Simulation summary

## MoHf2N3 in P-6m2, No. 187, neutral interstitial N (N(i)), vs. pure elements, 48 atoms/cell
DFT-HSE06 results
remark: doubtful: it includes the strain energy of another functional's geometry
ΔEf: 1.62 eV

## Sr2Pd6BSi in C2/m, neutral H interstitial, 30-atom cell, from the pure elements
DFT-r2SCAN results
ΔEf: 0.14 eV

## Sr2CaPbS4 in P2/m, neutral Pb-on-Ca antisite, 32-atom cell, from the pure elements
PET-MAD-S 1.6 (machine-learned potential) results
ΔEf: 3.53 eV

## Zr2InAl in P4/mmm, neutral Zr vacancy, 32-atom cell, from the pure elements
MACE-MPA-0 (machine-learned potential) results
ΔEf: 1.87 eV

## Zn7S4Se3 in Cm, neutral S vacancy (site 4 of 4), 28-atom cell, from the pure elements
DFT-PBEsol results
ΔEf: 3.69 eV

## Zn5MgS3Te3 in P3m1, No. 156, neutral vacancy on the S sublattice (V(S)) (site 1 of 3), vs. pure elements, 36 atoms/cell
r2SCAN+D4 results
ΔEf: 4.02 eV

## TiPtS2Se2 in Pm, neutral S vacancy (next to 1 Pt and 2 Ti), 24-atom cell, from the pure elements
r2SCAN+rVV10 results
remark: doubtful: the cells may differ in a second way, such as a distortion that only some of them made, so their differences needn't come from the stated change
ΔEf: 1.66 eV

## V7Ir in I4/mmm, neutral Ir-on-V antisite (site 1 of 3), 32-atom cell, V-rich
GAM results
remark: doubtful: it includes the strain energy of another functional's geometry
ΔEf: 0.79 eV

## ZnTl2I4 in P21, No. 4, neutral vacancy on the I sublattice (V(I)) (site 2 of 4), vs. pure elements, 28 atoms/cell
DFT-HSE06 results
remark: doubtful: it includes the strain energy of another functional's geometry
ΔEf: 3.24 eV

## Sr2TiTaO6 in Fm-3m, neutral O vacancy, 30-atom cell, from the pure elements
DFT-HSE06 results
remark: doubtful: it includes the strain energy of another functional's geometry
ΔEf: 6.56 eV

## NbRh5Si in P4/mmm, neutral Si vacancy, 28-atom cell, from the pure elements
DFT-r2SCAN results
ΔEf: 4.68 eV

## AlTi2LaO6 in Pmc21, No. 26, neutral vacancy on the Al sublattice (V(Al)), vs. pure elements, 40 atoms/cell
MACE-MPA-0 (machine-learned potential) results
ΔEf: -1.15 eV